First-principles data

Formula, Symmetry, System, Method, DOS within ~0.4 eV of EF [states/eV per atom]
tetragonal Mg₂Rh, I4/mcm, "Cd on the Mg site (CdMg), 1 in 16", mTASK, 0.348
monoclinic Ti₃MoN₂, C2/m, -, rev-vdW-DF2, 0.607